Simulation summary

Calculations on GeBr4 (tetrabromogermane) (I-42m, no. 121) with DFT-LDA (remark: doubtful) yield a hole eff. mass (directional harmonic avg.) of 2.082 m_e. With r²SCAN+D3(BJ), we obtain for ε-indium(II) selenide a Hill shear modulus of 15.04 GPa, a Young's modulus E in the Hill approximation of 37.96 GPa, a relative energy vs. the P63/mmc polymorph of -0.22 meV/atom and a Poisson's ratio ν_H in the Hill approximation of 0.262. With PET-OMAD-S (machine-learned potential), we obtain for Sr2Ca2As2Se (I4/mmm, no. 139) (under 1 GPa pressure) a volume per atom of 31 Å^3/atom. With SOGGA11, we obtain for Cs4F3Br (Pmmm, no. 47) a m_e* of 0.56 m_e.